{"compound": "P at the symmetric Σ11 (113)[11̄0] tilt GB in face-centered cubic Ir", "system": "taking the place of iridium atoms, 8.16 solute atoms per square nanometre", "method": "r2SCAN meta-GGA", "remark": "the solute changed the boundary's structure", "nearest-neighbor P-Ir distance (shortest) [Å]": 2.37, "closest P-P approach [Å]": 2.72, "Bader charge of the P solute [e]": 0.27, "change in grain boundary normal expansion with respect to the clean boundary [Å]": -0.28}
{"compound": "Hg(C₆H₅N₃)(OH)(H₂O)₂⁺ (aq)", "system": "distorted seesaw, singlet, ligand bound by 1 ring N, protonated at ring N; ligand, in any protonation state: benzotriazole", "method": "ωB97M-V/SMD//B3LYP-D4 with no outer waters", "Wiberg bond index (WBI) for Hg–N(ligand ring)": 0.34, "Wiberg index for the mercury–hydroxide bond": 0.48}
{"compound": "InGaZnO₄ (amorphous, low density, 4.75 g/cm³)", "system": "Ga atom (neighbours O at 1.84, 1.86 and 1.87 Å; H at 1.57 Å; nearest metal Zn at 3.14 Å; 1.57 Å from the defect) at an O vacancy holding one H (charge -1; as H on metal; the missing O was bonded to 2 In, 1 Ga and 1 Zn; nearest metals Zn at 2.1 Å, Ga at 2.2 Å, In at 2.6 Å, Ga at 3.2 Å and In at 3.2 Å)", "method": "r2SCAN meta-GGA", "remark": "not checked against measurements; a learned potential made the glass; it may ionize in a larger cell; metals trap two of the electrons, and in HSE06 such forms are almost never as stable as charge +1; includes a lasting rearrangement of the glass; without the cell's charged background, about 0.2 eV higher per unit of positive charge; with the core hole its sign may differ", "Ga 1s binding energy shift without final-state effects, relative to the Ga average in the defect-free film [eV]": 0.00, "initial-state contribution to the Ga 1s binding energy shift, referenced to the same atom with no defect present [eV]": -0.07}
{"compound": "wurtzite-structure GaN containing 8.33 at.% strontium and 8.33 at.% titanium relative to total cations", "system": "cell relaxed to zero stress, single Ga₄₀Sr₄Ti₄N₄₈ SQS, lowest-energy polarization inversion path found with no imposed uniformity, 48 f.u.", "method": "r2SCAN meta-GGA", "remark": "not checked against measurements; may be too low", "activation barrier for ferroelectric switching [meV per formula unit]": 83.9}
{"compound": "T-phase (P42/nmc) Hf₀.₅Zr₀.₅O₂ (101) film with 5 layers of metal ions and vacuum on both sides", "system": "bare 1×2 slab, Hf and Zr on alternating cation planes, indices based on a 3.6 × 3.6 × 5.2 Å unit cell", "method": "r²SCAN+rVV10", "remark": "not checked against measurements", "in-plane surface stress τ in the direction of the 7.16 Å cell vector (positive in tension) [N/m]": 3.39, "tension-positive surface stress at right angles to the cell's 7.16 Å side [N/m]": 4.66, "absolute in-plane shear surface stress parallel to the 7.16 Å cell edge [N/m]": 0.01}
{"compound": "rearranged, initially bare monoclinic HfO₂(001) surface in which 11.4 O atoms per nm² have each been replaced by 2 F", "system": "lateral cell area of 1.05 nm²", "method": "HSE06//r²SCAN+rVV10", "remark": "a rebuilt layer, which a real surface needn't reach", "ΔV_vac relative to the unmodified surface, referenced to the bulk-like potential in the slab interior [eV]": -0.50}
{"compound": "one Rh atom on free-standing pristine monolayer 1H-MoTe2", "method": "r²SCAN+rVV10", "remark": "not checked against measurements", "barrier to cross the sheet from its most stable binding site [eV]": 1.81}
{"compound": "dissociation of adsorbed ScBr into adsorbed Sc and adsorbed Br on Al/Sc-terminated Al₃Sc(111)", "method": "RPBE//rev-vdW-DF2", "energy barrier for the surface reaction from the adsorbed initial state [eV]": 1.06}
{"compound": "sigma-Ta₂Al", "method": "r²SCAN+rVV10//rev-vdW-DF2", "formation enthalpy at 298 K including harmonic vibrational contributions [eV/atom]": -0.293}
{"compound": "substitutional nitrogen impurity (N_O) in an amorphous oxide of In and Zn in the atomic ratio 1:1", "system": "O site coordinated by two Zn (1.96, 2.22 Å) and two In (2.09, 2.14 Å) in the pristine host", "method": "HSE06 hybrid DFT", "remark": "a learned potential made the glass; not checked against measurements, and a related check on crystals missed; a single hole may be bound too weakly; one site in one model", "charge-state transition level (0/−1) under the CBM [eV]": 0.19, "charge-state transition level (0/−1) referenced to the VBM [eV]": 1.88}
{"compound": "oxygen vacancy in amorphous In–Ga–O (In:Ga = 2:1)", "system": "Δμ = 0 relative to ½O₂, EF = CBM, sample 3 with 180 atoms", "method": "DD-PBE0", "remark": "a learned potential made the glass; not checked against measurements", "formation energy of the most stable site plus percolation barrier for migration, charge +2 [eV]": 3.15}
{"compound": "amorphous SiO₂ surface at a coverage of 4.1 Si-CH₃ groups per nm²", "system": "C atom (in C3H6O; bonded to 3 H and C; one of 2 alike) of reacted acetone (turned into C4H9O (with CH3 from the slab, on Si)), adsorbate coverage of 0.69 per nm²", "method": "r²SCAN+rVV10", "remark": "one small patch, and a learned potential made the glass; other products may be lower", "d(C–H) [Å]": 1.09, "d(C–C) [Å]": 1.52, "z − z(top heavy atom of the adsorbate-free surface) [Å]": 1.0}
{"compound": "the gas-phase reaction AlH2(OMe) → AlH2 + OMe", "method": "ωB97M-V//PBE0-D3(BJ)", "remark": "not checked against measurements", "bond dissociation enthalpy at 298 K [kJ mol⁻¹]": 483.8, "G(products) − G(reactants) at 298 K and 1 bar [kJ mol⁻¹]": 439, "G(products) − G(reactants) at 500 K and 1 bar [kJ mol⁻¹]": 407, "G(products) − G(reactants) at 700 K and 1 bar [kJ mol⁻¹]": 377}
{"compound": "amorphous In-Ga-Zn oxide (In:Ga:Zn = 4:2:3)", "system": "O atom (bonded to 1 In and 2 Zn; 2.69 Å from the defect) at an O vacancy (charge +2; the missing O was bonded to 2 In and 2 Zn; nearest metals In at 2.2 Å, Zn at 2.3 Å, Zn at 2.4 Å, In at 2.5 Å and In at 3.4 Å)", "method": "HSE06 on r²SCAN geometries", "remark": "such values missed their lab check; a learned potential made the glass", "C_Q(¹⁷O) [MHz]": 3.65}
{"compound": "gaseous Ta(SiMe3)Cl4", "system": "name: tetrachloro(trimethylsilyl)tantalum", "method": "PBE0-D3(BJ)//ωB97X-D3(BJ)", "remark": "not checked against measurements", "first vertical ionization energy [eV]": 8.76, "ionization energy (adiabatic, cation rearranged) [eV]": 7.17, "electron affinity (vertical) [eV]": 1.76, "EA (adiabatic) [eV]": 2.15, "vertical detachment energy of the anion [eV]": 2.54}
{"compound": "zinc blende Si₀.₅Ge₀.₅", "space_group": "No. 216", "system": "point defect Znᵢ, ordered alloy phase, net charge 0", "method": "r2SCAN meta-GGA", "remark": "such values missed their lab check; one k-point can split like atoms by about 0.3 eV", "mean initial-state Ge 2p binding energy shift of 6 atoms at 2.8 Å from the defect centre, relative to the pristine crystal [eV]": 0.15}
{"compound": "the gas-phase dissociative electron attachment e⁻ + SnH2(NH2) → SnH2 + NH2⁻", "method": "ωB97M-V//ωB97X-D3(BJ)", "remark": "not checked against measurements", "thermodynamic energy threshold E_thr at 0 K [eV]": 1.41}
{"compound": "bare NiAl(110) following chlorine adsorption, 8.7 × 10¹⁴ cm⁻² Cl added", "system": "removal of one surface atom as AlCl3(g), lateral cell area of 0.92 nm²", "method": "RPBE//r²SCAN+rVV10", "remark": "not checked against measurements; an upper bound", "energy cost of removal at the easiest site found, with any ligands abstracted from the surface [eV]": 0.86}
{"compound": "MoO₂Cl₂ + HCOOH → MoO₂(HCOO)Cl + HCl (gas-phase protonolysis)", "method": "CCSD(T)//ωB97X-D3(BJ)", "remark": "the same calculation in ωB97M-V missed its lab check on transition metals' reaction enthalpies", "enthalpy change from reactants to products at 298 K [kJ mol⁻¹]": 14.2}
{"compound": "gaseous Ga(Me-amd)", "system": "name: (N,N'-dimethylacetamidinato)gallium", "method": "PBE0-D3(BJ)//ωB97X-D3(BJ)", "remark": "not checked against measurements; the ion is at best metastable; a dipole-bound anion wouldn't show in this basis", "EA_ad (rearranged anion structure) [eV]": -0.14}
{"compound": "Al-substituted m-phase HfO₂ (P21/c) with an Al cation fraction of 6.25% and a compensating O-vacancy fraction of 1.56%", "system": "epitaxially strained to the (111) plane of the polar phase at -1% biaxial strain, in its own lowest-energy orientation, single Hf₃₀Al₂O₆₃ SQS", "method": "r²SCAN+rVV10", "remark": "the monoclinic phase is strongly distorted", "⟨Z*⟩ of Al [e]": 3.24, "⟨Z*⟩ of Hf [e]": 5.13, "⟨Z*⟩ of O [e]": -2.54}
{"compound": "C₂H₅* → CH₃CH* + H* on Co/Si-terminated CoSi₂(110)", "method": "rev-vdW-DF2", "remark": "not checked against measurements", "ΔE_rxn (species adsorbed separately) [eV]": -0.07}
{"compound": "a free-standing (001) film of 2 cation layers cut from tetragonal (P42/nmc) ZrO2", "system": "indexed on a 3.6 × 3.6 × 5.2 Å cell, in-plane lattice relaxed, with areas as cut, bare", "method": "HSE06 on r²SCAN+rVV10 geometries", "remark": "not checked against measurements; the k-mesh can miss a band edge", "mean ionization potential (IP) of the top and bottom surfaces [eV]": 9.37, "electron affinity averaged over both surfaces [eV]": 3.15, "calculated electronic band gap (counting any surface states) [eV]": 6.22}
{"compound": "reaction Rh(acac)(cod)* → Rh(CH3C(O)CHC(CH2)O)(cod)* + H* on Rh(111) precovered with 2.5 CH3 per nm²", "system": "1.57 nm² cell, acac: acetylacetonate, cod: 1,5-cyclooctadiene", "method": "harmonic transition-state theory on r²SCAN+rVV10//rev-vdW-DF2", "remark": "the same calculation in rev-vdW-DF2 missed its lab check on clean surfaces' barriers; the search may have missed a lower arrangement of the layer; any barrier to entering the layer is left out; the slab's lower magnetic state isn't used; may be too fast, as any rise to the separated fragments isn't counted", "log10 γ (reaction probability per gas-phase collision with the surface, no blocking by the layer, 300 °C)": 0.0}